FeB-type HfSi [Pnma], (100) face, 13.8 Å film by PET-MAD-S 1.6 (machine-learned potential) -> surface energy 2.75 J/m2
In$_{3}$GaAl$_{2}$Sb$_{6}$ [P$\bar{4}$m2], neutral vacancy on the antimony sublattice (site 3 of 3), 24-atom cell, from the pure elements by SevenNet-l3i5 (machine-learned potential) -> defect formation energy 2.23 eV
MgPb [Pmma], (100) face, 16.0 Å film by r2SCAN (remark: doubtful: the cells may differ in a second way, such as a distortion that only some of them made, so their differences needn't come from the stated change) -> work function 3.77 eV
ordered Ge$_{0.5}$Si$_{2.5}$N$_{4}$ [Pm] by HSE03 -> calculated widest gap near the Fermi level 5.367 eV, calculated gap between filled and empty levels 5.367 eV
ordered Co$_{2}$Hf$_{0.5}$Zr$_{0.5}$Si$_{2}$ [P4/mmm] by PBE -> bulk modulus 188 GPa
Al$_{6}$AsNSb$_{4}$ [P3m1] by PET-OMAD-S (machine-learned potential) -> volume 24.6 Å³/atom
SnSi$_{5}$ [P3m1], (11$\bar{2}$0) face, 7.9 Å film, hydrogen-capped by HSEsol -> calculated smallest direct gap 1.745 eV
ordered Sn$_{0.125}$Si$_{0.875}$C [Cm], bismuth replacing silicon (site 4 of 7), 14.3% Bi by PBEsol+D3(BJ) -> calculated widest gap near the Fermi level 0.919 eV, calculated gap between filled and empty levels 0.000 eV
HfZr [P-6m2], (11-20) surface, 4.8 Å film by PBEsol -> mean distance to the nearest neighbour 2.937 Å, distance between the film's outermost nuclei 3.017 Å, shortest distance between two atoms 2.902 Å
ordered Sc$_{0.5}$Ga$_{0.25}$Al$_{0.25}$N [R3m], neutral vacancy on the nitrogen sublattice (next to 3 Al and 3 Ga), 32-atom cell by PBE -> mean outward shift of the defect site's first shell of neighbours 0.060 Å, largest shift of a host atom 0.206 Å
r-BN [R3m], free-standing 2D crystal, 1 layer by LDA -> ionization energy 6.22 eV
zinc-blende AlP [F$\bar{4}$3m], zinc replacing aluminum, 1 in 27 by PBE (remark: doubtful) -> net spin moment of the cell 0.158 μB, largest spin moment on one atom 0.009 μB
Mg$_{3}$Zn$_{2}$CdO$_{6}$ [P31m], copper replacing zinc, 1 in 6 by vdW-DF-C09 -> net spin moment of the cell 1 μB, largest spin moment on one atom 0.570 μB
GeSiN$_{2}$O [P2$_{1}$], (001) face, 14.4 Å film by PBEsol -> mean distance to the nearest neighbour 1.700 Å, distance between the film's outermost nuclei 12.76 Å, shortest distance between two atoms 1.635 Å
ordered Al$_{0.75}$Ga$_{0.25}$H$_{3}$ [R$\bar{3}$m] by r2SCAN -> energy of formation 0.02 eV/atom
Au$_{3}$Ag$_{2}$ [Immm] by PET-OMAD-S (machine-learned potential) -> volume 16.8 Å³/atom
In$_{3}$Al$_{3}$P$_{3}$Sb$_{2}$As [P31m] by PBE -> energy of formation -0.23 eV/atom
CoNiAl$_{2}$ [P4/mmm], (110) face, 4.1 Å film by LDA -> density of states within about 0.2 eV of the Fermi level 0.797 states/eV per atom, largest spin moment on one atom 0.000 μB
ordered Cd$_{0.5}$Hg$_{0.5}$S [R3m], (11$\bar{2}$0) face, 8.3 Å film by HSE06@PBE -> calculated band gap 1.99 eV
HfMoN$_{2}$ [P$\bar{6}$m2] by PET-OMAD-S (machine-learned potential) -> energy of formation -1.08 eV/atom
Si by LDA -> highest zone-centre vibration of the computed cell 513.0 cm⁻¹
ordered Sc$_{0.5}$In$_{0.25}$Al$_{0.25}$N [R$\bar{3}$m], (11$\bar{2}$0) face, 4.7 Å film by r2SCAN -> ionization energy 3.90 eV
ordered W$_{0.25}$Mo$_{0.75}$S$_{2}$ [Pmm2] by PW91 -> hole mass (harmonic mean over directions) 0.763 m_e
MnP [Pnma], (100) face, 5.1 Å film by PBEsol -> surface energy 2.84 J/m2